First-principles data

Neutral copper on the antimony site (5-fold site) in BaPdCuSb₂ (P4/nmm, no. 129) (30-atom supercell) was studied in HSE06, where its density of states within about 0.4 eV of the Fermi energy equals 0.328 states/eV per atom. Substitutional iron on the tin site in Ti₅Sn₃ (P6₃/mcm, no. 193) (site fraction 1/12) was studied in PBEsol, where its density of states within about 0.4 eV of the Fermi energy equals 0.930 states/eV per atom.